{"formula": "Bi2FeO(SeO3)2Cl3", "sg": "No. 11", "xc": "r²SCAN+U+rVV10", "m*_e (∥ layers) [mₑ]": 41, "n-type DOS effective mass [mₑ]": 18, "conduction-band effective DOS at 300 K [per cm³]": 2e+21, "energy of the next same-spin conduction band above the lowest conduction band [eV]": 0.04, "hole effective mass [mₑ]": 2.2, "intralayer hole effective mass [mₑ]": 2.6}
{"formula": "C9H10Br2N2O3", "sg": "No. 2", "xc": "r²SCAN+rVV10", "C 2p orbital occupancy per atom": 2.5, "DOS-weighted average of E − E_VBM over occupied C 2p states [eV]": -5.54, "H 1s orbital occupancy per atom": 0.6, "DOS-weighted average of E − E_VBM over occupied H 1s states [eV]": -5.97, "O 2p orbital occupancy per atom": 4.6, "DOS-weighted average of E − E_VBM over occupied O 2p states [eV]": -4.14}
{"formula": "intermetallic Y5Sn11", "sg": "No. 71", "xc": "r²SCAN", "enthalpy of formation [eV per atom]": -0.59}
{"formula": "intermetallic Mg4Cu2Zn3", "sg": "No. 12", "xc": "r²SCAN", "ε_2 at 0.5 eV excluding the intraband (Drude) term": 73, "ε_2 at 0.75 eV excluding the intraband (Drude) term": 47, "ε_2 at 1 eV excluding the intraband (Drude) term": 36, "ε_2 at 1.25 eV excluding the intraband (Drude) term": 32, "ε_2 at 1.5 eV excluding the intraband (Drude) term": 28, "ε_2 at 2 eV excluding the intraband (Drude) term": 22}
{"formula": "C4H14Cl4N2Pd", "sg": "P21/c", "xc": "r²SCAN+rVV10", "enthalpy of formation [eV per atom]": -0.46}
{"formula": "potassium thorium tin telluride (K2ThSnTe4)", "sg": "No. 10", "xc": "HSE06", "calculated band-gap energy [eV]": 1.33}
{"formula": "CaCoH4", "sg": "Cmcm", "xc": "r²SCAN", "net spin moment [μB per atom]": 0.17}
{"formula": "rubidium lanthanum yttrium oxide (Rb3La2YO6)", "sg": "No. 12", "xc": "r²SCAN", "V_zz(La) [×10²¹ V/m²]": 20.9, "quadrupole asymmetry parameter for lanthanum": 0.00, "magnitude of the La quadrupole coupling constant [MHz]": 104, "highest-frequency La NQR line [MHz]": 22.3, "V_zz(Y) [×10²¹ V/m²]": 7.21, "quadrupole asymmetry parameter for yttrium": 0.00}
{"formula": "BaSrAgAu", "sg": "Amm2", "xc": "r²SCAN", "mean Ba Bader volume [Å3]": 31.0, "mean Sr Bader volume [Å3]": 23.3, "mean Ag Bader volume [Å3]": 36.1, "mean Au Bader volume [Å3]": 40.4}
{"formula": "barium silver bismuth sulfide (BaAg2BiS4)", "sg": "No. 121", "xc": "r²SCAN+rVV10", "ε_2 at 3 eV excluding the intraband (Drude) term": 8.0, "ε_2 at 5 eV excluding the intraband (Drude) term": 6.2}
{"formula": "rubidium uranium oxide (RbU2O6)", "sg": "No. 74", "xc": "r²SCAN+U", "mean Rb Bader volume [Å3]": 33.1, "mean U Bader volume [Å3]": 14.9, "mean O Bader volume [Å3]": 17.9}
{"formula": "intermetallic SrAg2Ga6", "sg": "No. 71", "xc": "r²SCAN", "Drude plasma energy ħΩ_p [eV]": 4.62, "rms band velocity at the Fermi level [×10⁵ m/s]": 7.36, "ρλ [×10⁻¹⁶ Ω m²]": 18.3, "minimum plasma frequency [eV]": 4.28, "plasma frequency along the direction where it is highest [eV]": 5.01, "product of resistivity and electron mean free path along the most favourable axis [×10⁻¹⁶ Ω m²]": 14.5}
{"formula": "Y2NiGeO6", "sg": "No. 14", "xc": "HSE06", "calculated band-gap energy [eV]": 4.98}
{"formula": "intermetallic SrPd2Al3", "sg": "No. 63", "xc": "r²SCAN", "unscreened Drude plasma frequency ħω_p [eV]": 3.92, "lowest of the three principal unscreened plasma energies [eV]": 3.81, "first (lowest) plasmon energy [eV]": 13.27, "localized surface plasmon resonance quality factor −ε_1/ε_2 at 633 nm": 0.08, "absorptance averaged over the solar spectrum in the opaque limit [%]": 42, "fraction of daylight transmitted by a 10-nm-thick film [%]": 33}
{"formula": "sodium lanthanum erbium sulfide (Na3LaEr2S6)", "sg": "No. 12", "xc": "r²SCAN", "n-type DOS effective mass [mₑ]": 1.4, "conduction-band effective DOS at 300 K [per cm³]": 4.2e+19, "energy offset of the second conduction band from the first [eV]": 0.34, "hole effective mass [mₑ]": 1.5, "hole density-of-states effective mass [mₑ]": 3.9, "effective density of states in the valence band at 300 K [per cm³]": 1.9e+20}
{"formula": "terbium cobalt germanide (Tb3Co2Ge4)", "sg": "No. 12", "xc": "r²SCAN", "Tb 5d orbital occupancy per atom": 2.3, "Tb 5d-band center vs. E_F (occupied states) [eV]": -2.62, "Co 3d orbital occupancy per atom": 7.9, "Co 3d-band center vs. E_F (occupied states) [eV]": -2.10, "Ge 4s orbital occupancy per atom": 1.4, "Ge 4s-band center vs. E_F (occupied states) [eV]": -8.94}
{"formula": "C10H13ClN6O3", "sg": "P-1", "xc": "r²SCAN+rVV10", "average volume per atom [Å³/atom]": 9.2}
{"formula": "AgTeS2O8", "sg": "No. 12", "xc": "r²SCAN+rVV10", "E_above_hull [meV/atom]": 104, "energy of cohesion [eV per atom]": 3.96, "density [g/cm^3]": 4.29, "SOC-corrected formation energy [eV per atom]": -1.072}
{"formula": "intermetallic V9Ir", "sg": "No. 12", "xc": "r²SCAN", "enthalpy of formation [eV per atom]": -0.25}
{"formula": "NaTl2YF6", "sg": "C2/m", "xc": "r²SCAN", "non-SOC r2SCAN band gap [eV]": 4.76}
{"formula": "intermetallic Ag2Au4In", "sg": "No. 139", "xc": "r²SCAN", "DOS at E_F [per eV per atom]": 0.29}
{"formula": "CuS6Br2", "sg": "No. 2", "xc": "r²SCAN+rVV10", "m_e* (16° from [001]) [mₑ]": 6.0, "m_e* at 32° from the (100) plane normal [mₑ]": 15, "electron effective mass m_e* at 8° to [110] [mₑ]": 21}
{"formula": "potassium niobium tungsten oxide (KNbWO6)", "sg": "No. 46", "xc": "r²SCAN shifted to the HSE06 gap", "refractive index n_a at 589 nm": 2.16, "n_b(589 nm)": 2.12, "c-axis refractive index at 589 nm": 2.03}
{"formula": "lanthanum tin bismuth telluride (La8SnBi3Te4)", "sg": "No. 166", "xc": "r²SCAN+rVV10", "DOS at E_F [per eV per atom]": 0.43}